Computed values

[DFT (PBEsol)] Ti₂CO in R3̄m, Hf dopant on a Ti site, 25% Hf-doped: density of states within about 0.4 eV of the Fermi level = 0.372 states/eV per atom
[DFT (PBEsol)] LuNi₂B₂C in I4/mmm (remark: doubtful: the average over energy may be far from the value at the Fermi level itself, and can even change the other way): density of states within about 0.4 eV of the Fermi level = 0.392 states/eV per atom
[r2SCAN meta-GGA] Zr₂As₃P in Pm, neutral P vacancy (7-fold site), 24-atom simulation cell: density of states within about 0.4 eV of the Fermi level = 0.287 states/eV per atom
[DFT (PBEsol)] KLaTa₂O₆ in Cmmm, P dopant on an O site (site 1 of 3), substituted fraction x = 1/18: density of states within about 0.4 eV of the Fermi level = 0.296 states/eV per atom
[r2SCAN meta-GGA] Sc2ZrAs2Se2 in Pmmm, Sn substituting for Sc (next to 4 As and 2 Se), under +4.5% of biaxial strain in the (010) plane ({001} on the underlying tetragonal axes), 25% Sn: density of states within about 0.4 eV of the Fermi level = 0.268 states/eV per atom
[DFT (PBE)] ZrMoN2 in P-6 (remark: doubtful): density of states within about 0.4 eV of the Fermi level = 0.219 states/eV per atom
[DFT (PBE)] Hf4C3N in Pm-3m, Sn substituting for Hf (next to 4 C and 2 N), 1 in 16: density of states within about 0.4 eV of the Fermi level = 0.196 states/eV per atom
[DFT (PBEsol)] RbZnH₃ in Pm3̄m: density of states within about 0.4 eV of the Fermi level = 0.067 states/eV per atom